Calculated properties

PET-OMat-S (machine-learned potential) gives PdAl₄Si (space group #123) a volume of 17.7 Å3/atom.